First-principles data

| formula | symmetry | method | result |
|---|---|---|---|
| C5H6AuCl2N11 | P-1 | r²SCAN+rVV10 | computed smallest valence-to-conduction band separation at the same k-point 2.14 eV; computed band-gap energy (incl. SOC) 2.15 eV |
| BaPdAs | I41md | r²SCAN+rVV10 | abs. cross section per particle volume (small sphere in water, 400–700 nm) 21 μm²/μm³; abs. cross section per particle volume (small sphere in water, 700–1350 nm) 11 μm²/μm³ |
| LaGaC | C2/m | r²SCAN | elastic stiffness C11 159 GPa; elastic stiffness C12 39.3 GPa; elastic stiffness C13 49.8 GPa; elastic stiffness C22 155 GPa; elastic stiffness C23 46.1 GPa; elastic stiffness C33 113 GPa |
| Tl3BiTe | P21/m | r²SCAN+rVV10 | abs. cross section per particle volume (small sphere in water, 400–700 nm) 10 μm²/μm³; abs. cross section per particle volume (small sphere in water, 700–1350 nm) 2.7 μm²/μm³ |